r2SCAN+D4 gives monoclinic Mg5AsP7 in Cm a hole effective mass (harmonic mean over directions) of 0.485 m_0. hybrid DFT (HSE06) gives monoclinic Ga2AlAsS3 in Cm an enthalpy of formation of -0.8 eV per atom. DFT (LDA) gives trigonal ZrMoSe3Te in P3m1 (at 2 GPa) a density of states within about 0.2 eV of the Fermi energy of 0.616 states/eV per atom. r2SCAN+SOC predicts that monoclinic ordered BeZnTe0.5S1.5 in Pm has a conduction-band effective mass of 0.33 m_0.